Calculated properties

amorphous InGaZnO4, Ga atom (with a share of the trapped electrons; neighbours O at 1.92, 1.94 and 1.94 Å; nearest metal Zn at 2.48 Å; 3.1 Å from the defect) at interstitial H (charge -1; as a hydroxyl; nearest metals Ga at 2.4 Å, Ga at 2.5 Å, Zn at 2.8 Å, Ga at 2.9 Å and Ga at 3.1 Å)
functional: r2SCAN ΔSCF
remark: not checked against measurements; a learned potential made the glass; metals trap two of the electrons, and in HSE06 such forms are almost never as stable as charge +1; without the cell's charged background, about 0.2 eV higher per unit of positive charge
core-level Ga 2p binding-energy shift (relative to its element's mean in the defect-free film): -0.60 eV